Computed values

r2SCAN+rVV10 predicts that the band of the Al-C stretch of CH3 bonded to Al and Hf (mixed with the Al-O stretch of OH bonded to Al and Hf; one mode per cell) at the reacting site after the step O-H* + AlMe3 → O-AlMe2* + CH4 on hydroxylated m-HfO2(-111) with 2.3 terminal and 2.3 bridging OH groups per nm² (cell area 1.3 nm²) (remark: not checked against measurements; the product may have lower forms) has an infrared intensity (per cell, field normal to the surface) of 1.2 km/mol. TASK gives a regular O atom (as a self-trapping site) near the interface of amorphous HfO2 on amorphous In3GaZn2O8 (within a-In3GaZn2O8, 4.3 Å beyond interface 2, first shell of 3 In) (remark: one site in one model; shallow levels aren't counted) a stable charge across the gap of amorphous In3GaZn2O8 of 0.00 e. r2SCAN meta-GGA predicts that an O atom (bonded to 4 In; 3.76 Å from the defect) at interstitial H (charge +1; as a hydroxyl; nearest metals Zn at 2.5 Å, In at 2.6 Å, In at 2.7 Å, In at 2.9 Å and In at 3.1 Å) in amorphous InZnO_x (In/Zn = 5/1) (remark: not checked against measurements; a learned potential made the glass; without the cell's charged background, about 0.2 eV higher per unit of positive charge; with the core hole its sign may differ) has an initial-state O 1s binding-energy shift (relative to its element's mean in the defect-free film) of 0.27 eV and an initial-state O 1s binding-energy shift (relative to the same atom without the defect) of -0.05 eV. DFT (PBEsol) gives the band of the Si-O stretch of O bonded to Mg and Si (the lower in wavenumber of 2 such; one mode per cell) at the reacting site before the step Mg-O-H* + Hf(NMe2)4 → Mg-O-Hf(NMe2)3* + HNMe2 (earlier: MgCp2 binds at O-H and loses Cp as CpH, then H2O replaces the grafted group's Cp with OH, releasing CpH) on α-cristobalite SiO2(101) surface with 4.9 single silanol groups per nm² (cell area 1.6 nm²) (remark: not checked against measurements; other bonds also changed, which the equation doesn't show; rough, from few k-points) an infrared intensity (per cell, summed over both in-plane directions) of 360 km/mol. HSE06 at r2SCAN's lattice predicts that a carbon interstitial next to a vanadium-on-silicon substitution in 4H-SiC (4H polytype, charge +3, Cs symmetry, local vibrational mode: the highest of 4, an asymmetric C-C-C stretch) has a harmonic wavenumber of 1420 cm-1. optB86b-vdW predicts that AP-stacked bilayer PtS2 along the sliding path from AbC AcB to AbC BaC (under -4% biaxial strain, stacking listed bottom to top, anions in uppercase) (remark: not checked against measurements; this method probably binds layers somewhat too strongly) has an interlayer binding energy of 22.58 meV/Å², a sliding barrier of 18.40 meV per unit cell and a sliding barrier per area of 1.835 meV/Å². RPBE//rev-vdW-DF2 gives HCOOH(a) → COOH(a) + H(a) on the Ru(10-15) surface with a preadsorbed oxygen density of 8.9 atoms/nm² (surface cell area 1.35 nm²) (remark: the layer rearranges into a higher form than its reference, and a lower one may exist; the search may have missed a lower arrangement of the layer; any barrier to entering the layer is left out) an energy of the transition state relative to the gas-phase reactant of 0.81 eV. ωB97X-D3(BJ) predicts that the reaction of TaF4I with HI to form TaF3I2 and HF in the gas phase has an activation entropy at 298 K and 1 bar (from separated reactants, singlet path) of -153.5 J/(mol K) and a zero-point contribution to the activation enthalpy (from separated reactants, singlet path) of -0.4 kJ/mol. r2SCAN meta-GGA predicts that a Ga atom (bonded to 4 O; 2.84 Å from the defect) at an O vacancy (charge +2; the missing O was bonded to 3 Ga; nearest metals Ga at 2.1 Å, Ga at 2.1 Å, Ga at 2.6 Å, Ga at 2.8 Å and Zn at 2.9 Å) in amorphous GaZnO_x (Ga/Zn = 2/1) (remark: not checked against measurements; a learned potential made the glass; without the cell's charged background, about 0.2 eV higher per unit of positive charge; with the core hole its sign may differ) has an initial-state Ga 1s binding-energy shift (relative to its element's mean in the defect-free film) of -0.09 eV and an initial-state Ga 1s binding-energy shift (relative to the same atom without the defect) of 0.01 eV. r2SCAN meta-GGA predicts that an N vacancy with added 2 F near the interface of SiO2 on GaN(1-100) (0.5 Å into the GaN from interface 1) (remark: one site in one model; includes a wider rearrangement of the stack; the carrier is trapped on other atoms nearby; its depth differs with its charge; not checked against measurements) has a binding energy (positive if bound) relative to 2 separate atoms of interstitial F 5.2 Å into the GaN (Fermi level at the CBM of GaN) of 5.91 eV. ωB97M-V/SMD//B3LYP-D4 predicts that the aqueous Si-Si bond oxidation reaction Si(SiH3)(OH)2-SiH3 + H2O2 (cluster model of silicon) (2 more waters included explicitly, 1 mol dm⁻³ etchant, oxidation proceeds stepwise) (remark: this method missed its lab check) has a Gibbs energy barrier at 25 °C (largest rise from the reactants or any minimum reached first) of 84.6 kJ/mol, a log10 of the Eyring rate per bond in s⁻¹ (25 °C, 1 mol/L of etchant) of -2.0 and a log10 of the second-order Eyring rate constant per bond in L mol⁻¹ s⁻¹ (25 °C, dilute limit) of -2.0. LAK ΔSCF on r2SCAN geometries gives an added O atom (bonded to 6 Ti at 2.21 to 2.24 Å; 3.5 Å into the electrode from the electrode's outer plane that the polarization points towards) at O on N's site (3.5 Å into the electrode from the electrode's outer plane that the polarization points towards) in a stack of orthorhombic Hf0.5Zr0.5O2 capacitor with TiN(111) electrodes (remark: atoms' shifts narrowly missed their lab check; one small model of the interface; the stack's own moments are left out; the shift's zero is unsure by a few tenths of an eV; includes this model's interface dipole) a core-level O 1s binding-energy shift (relative to the mean line 3 to 5.5 Å from the metal in the orthorhombic Hf0.5Zr0.5O2 without the defect) of -0.21 eV. RPBE//rev-vdW-DF2 predicts that the reaction Zr(CH3O)(MeCp)2(CH3)* → Zr(CH3O)(MeCp)(CH3)* + (MeCp)* on Al-terminated D023-ZrAl3(110) (remark: the saddle is mainly another motion than the bond's breaking) has an energy of the transition state relative to the gas-phase reactant of 1.37 eV. PBEsol ΔSCF on r2SCAN+rVV10 geometries gives a surface Cu atom (bonded to 12 Cu, and to N of the adsorbate; 1.7 Å below the adsorbate-free surface's top heavy atom) beside adsorbed atomic N on clean Cu(100) (coverage = 0.99/nm2) a core-level Cu 2p3/2 binding energy (from the Fermi level, calibrated to one measured line) of 932.71 eV and a core-level Cu 2p3/2 binding-energy shift (relative to the substrate's own line) of -0.10 eV. PBEsol on r2SCAN geometries predicts that Au migration by the vacancy mechanism in TaN (P-6m2) (on N's site, paired with a vacancy of N) (remark: the same calculation in r2SCAN missed its lab check; may not be converged with the cell's size) has an activation energy of diffusion at a fixed vacancy concentration of 2.87 eV. RPBE ΔSCF on r2SCAN+rVV10 geometries gives a C atom (bonded to 3 H and C; one of 8 alike) of intact adsorbed Hf(NEt2)4 on clean Mo(110) (coverage = 0.65/nm2) (remark: its lab check passed, but had no case like this) a core-level C 1s binding energy (from the Fermi level, calibrated to one measured line) of 284.97 eV. r2SCAN meta-GGA gives O interstitial in low-density amorphous InGaZnO4 (4.75 g/cm³) (mean value over the sites) (remark: a learned potential made the glass; not checked against measurements; it may sooner change its charge at most sites; a lower hop is often missed) a lowest single-hop barrier (charge 0, the O-O bond passes to another pair of O) of 1.14 eV. optB88-vdW//rev-vdW-DF2 gives the reaction Ni(CH2CHCH2)(Cp)* → Ni(CH2CHCH2)* + (Cp)* on Ni/Si-terminated NiSi(111) precovered with 5.2 Cl per nm² (1.16 nm² cell) (remark: the same calculation in rev-vdW-DF2 missed its lab check on clean surfaces' barriers; the saddle has no imaginary mode on a rigid slab; the layer rearranges into a higher form than its reference, and a lower one may exist; the search may have missed a lower arrangement of the layer; the clean surface was searched harder than the layer; DFT didn't follow the whole path; it binds differently on the clean surface; the clean surface's value is doubtful) an energy of the transition state less that on the clean surface, both relative to the gas of 1.52 eV. r2SCAN ΔSCF predicts that the metal atom (of those within 4 Å) whose 1s level changes most at an O vacancy (charge +2) in amorphous In-Ga-Zn-O (In:Ga:Zn = 10:1:1) (remark: not checked against measurements; a learned potential made the glass; some sites aren't minima in HSE06; some sites include a lasting rearrangement of the glass) has a scatter (1σ) of the core-level In 3d binding-energy shift (over 26 sites where that is In) of 0.29 eV and a scatter (1σ) of the core-level Zn 2p binding-energy shift (over 5 sites where that is Zn) of 0.24 eV. HSE06 hybrid DFT gives a Ga atom (bonded to 3 N at 1.87 Å; 2.4 Å from the defect's centre; 1.7 Å into the Al0.25Ga0.75N from the interface at the Ga face (0001) of GaN) at an N vacancy (charge +3; 1.0 Å into the Al0.25Ga0.75N from the interface at the Ga face (0001) of GaN) in a stack of pseudomorphic Al0.25Ga0.75N on GaN(0001) (remark: one small model of the interface; the alloy is an ordered stand-in) an intrinsic-atomic-orbital (IAO) charge of Ga (ground state) of 0.88 e. PBEsol on HSE06 geometries gives an indium monovacancy next to a silicon-on-indium substitution (VIn–SiIn) in zinc-blende InP (F-43m, no. 216) (charge -1, spin 1/2, about C1 symmetry, nucleus: Si with 4 P at 2.24 to 2.33 Å, part of the defect, 4.98 Å from the atom with the most spin) (remark: the isotropic part lacks core polarization) an isotropic ²⁹Si hyperfine coupling a of 0.68 MHz and an axial ²⁹Si hyperfine coupling b (A∥ = a + 2b) of -0.10 MHz. PBE0-D3(BJ)/SMD//B3LYP-D4 gives the aqueous cleavage of the Si-H bond of SiH3-H by HF2⁻ with NH4⁺ (3 further explicit waters, etchant at 1 mol/L, its parts already together, associative path) (remark: this method missed its lab check) a Gibbs energy of the reactant complex relative to the separated reactants (25 °C) of 23.7 kJ/mol, a Gibbs energy of the first transition state relative to the separated reactants (Si-F forms and 2 H transfers, 25 °C) of 68.0 kJ/mol, a Gibbs energy of the intermediate relative to the separated reactants (adduct, 25 °C) of 61.4 kJ/mol, a Gibbs energy of the second transition state relative to the separated reactants (Si-H breaks and H transfer, 25 °C) of 67.0 kJ/mol and a Gibbs energy of the product complex relative to the separated reactants (25 °C) of -45.3 kJ/mol. DFT-LDA gives Sc/Mo co-doped orthorhombic Pbcn HfO2 with 6.25% Sc and 3.12% Mo on the cation sites (zero pressure, one Hf29Sc2MoO64 SQS) (remark: not checked against measurements) an energy relative to the polar Pca21 phase of 111.6 meV per formula unit. LAK on r2SCAN geometries gives a Zn atom (bonded to 3 O; to 4 O without the defect; 1.84 Å from the defect) at an O vacancy with one H 3.9 Å away (charge -1; as H on metal; the missing O was bonded to 3 Ga; the metals nearest to the vacant site are Ga at 1.3 Å, Ga at 1.5 Å, Zn at 1.8 Å, Zn at 3.2 Å and Zn at 3.3 Å) in amorphous GaZnO_x (Ga/Zn = 1/1) (remark: such values missed their lab check; a learned potential made the glass; metals trap two of the electrons) a quadrupole coupling C_Q of ⁶⁷Zn of 23.1 MHz.